Computed values

| Crystal | System | Theory | Remark | Ta 4f7/2 core-electron binding energy (CEBE) from EF on a scale anchored to one measured line [eV] |
|---|---|---|---|---|
| bare cubic TaN(100), distorted | surface Ta atom (bonded to 5 N, and to Br of the adsorbate; 0.5 Å below the adsorbate-free surface's top heavy atom) beside reacted HBr (split into Br (on Ta) and H (on Ta)), coverage 0.65 per nm² | r²SCAN ΔSCF on r²SCAN+rVV10 geometries | its lab check passed, but had no case like this; the thin slab distorts; the surface is metastable, as it has a lower form; the slab is probably too thin, so it may be 0.4 eV off; its calibration, in a metal, may not carry over; other products may be lower | 23.99 |